Q: What does r²SCAN give for YPd2Ga in #166?
A: The absorption of a small sphere in water (400 to 700 nm) is 29 μm²/μm³ and the absorption of a small sphere in water (700 to 1350 nm) is 5.1 μm²/μm³.

Task: estimate the r²SCAN result for MnNiRuZn in #99.
Answer: absorption of a small sphere in water (400 to 700 nm) 12 μm²/μm³ and absorption of a small sphere in water (700 to 1350 nm) 3.9 μm²/μm³